Calculated properties

monoclinic Al1 Cu1 in C2/m, (1 0 0) surface plane, 8.6 Å film / DFT (PBE) / electron work function: 4.41 eV
orthorhombic Pd1 Pt1 Si2 in Pmn21, (1 0 0) surface plane, 3.5 Å film / DFT (PBEsol) / electron work function: 4.91 eV
orthorhombic ordered Ta0.5Nb0.5Sb in Imm2, (0 1 0) surface plane, 9.3 Å film / DFT (PBE) / electron work function: 4.66 eV
tetragonal Au2 Ca2 Pb1 in P4/mbm, (1 0 0) surface plane, 3.9 Å film / DFT (PBE) / electron work function: 3.12 eV
EuGe2-type calcium disilicide, (11-20) surface plane, 11.6 Å film / DFT-LDA / electron work function: 4.12 eV
hexagonal titanium aluminide (TiAl) in P-6m2, (11-20) surface plane, 5.7 Å film / r2SCAN meta-GGA / electron work function: 3.44 eV
Fe3 Ge1, (111)-oriented film, about 8 Å thick, with Pt for the outermost Fe / DFT (PBEsol) / electron work function: 5.02 eV
tetragonal ordered FeSe0.5Te0.5 in P4mm, two-dimensional crystal, 4 layers / rev-vdW-DF2 (remark: doubtful) / electron work function: 4.42 eV
monoclinic ordered PtGe0.5Si0.5 in P21/m, (0 1 0) surface plane, 3.6 Å film / DFT (PBE) / electron work function: 4.83 eV
Ti2GaSeS2 in C2, (100) surface, 10.6 Å film / DFT (PBEsol) / electron work function: 3.91 eV
theta-tantalum mononitride in P-6m2, (11-20) surface plane, 5.9 Å film / DFT (PBEsol) / electron work function: 4.44 eV; vs experiment: TaN (phase not stated): work function = 4.3 eV (film, approximate, gate metal)
Pt2Mo-type VNi2 in Immm, (100) surface, 6.2 Å film / r2SCAN meta-GGA / electron work function: 4.41 eV